Cs2H6LiRh in P-3m1, #164 by r2SCAN → incompressibility 18 GPa
As3Mn3Ni2Rh in Amm2, #38 by r2SCAN → incompressibility 130 GPa
Ca2O8Rh3 in C2/m, #12 by r2SCAN → incompressibility 136 GPa
AsB2Mo5 in I4/mcm, #140 by r2SCAN → incompressibility 270 GPa
Ba2O2Sb2Zn3 in I4/mmm, #139 by r2SCAN → incompressibility 60 GPa
C12H14N2O3S in P-1 by r2SCAN+rVV10 → incompressibility 13 GPa
Al2FeLaZn in P4/mmm, #123 by r2SCAN → incompressibility 74 GPa
HfMoZnZr in P4mm, #99 by r2SCAN → incompressibility 127 GPa
C2CoLa in Cc, #9 by r2SCAN → incompressibility 157 GPa
CrVF6 in R-3 by r2SCAN+U → incompressibility 39 GPa
KP2SbSe6 in P21, #4 by r2SCAN+rVV10 → incompressibility 19 GPa
Ti4Ru5Al in P4/mmm by r2SCAN → incompressibility 228 GPa
AlBiMg6 in Amm2, #38 by r2SCAN → incompressibility 44 GPa
AuRhTeO6 in P-31c by r2SCAN → incompressibility 142 GPa
Cu3S2Se2Si in C2, #5 by r2SCAN → incompressibility 82 GPa
La6SSb3Se2 in C2/m, #12 by r2SCAN+rVV10 → incompressibility 67 GPa
PdScSn in P-62m, #189 by r2SCAN → incompressibility 114 GPa
BaMgGaSn2 in I-4m2 by r2SCAN → incompressibility 41 GPa
Ag2SbTe2 in P-1, #2 by r2SCAN+rVV10 → incompressibility 33 GPa
La2RhCuZn4 in Amm2 by r2SCAN → incompressibility 75 GPa
LaSe3Yb in Cmcm, #63 by r2SCAN+rVV10 → incompressibility 64 GPa
CoRhTiZn in F-43m, #216 by r2SCAN → incompressibility 182 GPa
Ba2MnO6Ta in I4/mmm, #139 by r2SCAN+U → incompressibility 147 GPa
PdAg4Au3 in C2/m by r2SCAN → incompressibility 130 GPa
Ru6Ti5Zr in Immm, #71 by r2SCAN → incompressibility 221 GPa
CaIn2Ni4Y in Pmm2, #25 by r2SCAN → incompressibility 86 GPa
Sr6GaSi2 in Immm by r2SCAN → incompressibility 25 GPa
thortveitite-type Mg2As2O7 in C2/m by r2SCAN → incompressibility 116 GPa
Mg3PtZn in Pmmn, #59 by r2SCAN → incompressibility 69 GPa
Ca2PdPt in P4/mmm by r2SCAN → incompressibility 71 GPa
CaGeLa in P-62m, #189 by r2SCAN → incompressibility 48 GPa
B4GdW in Pbam, #55 by r2SCAN → incompressibility 225 GPa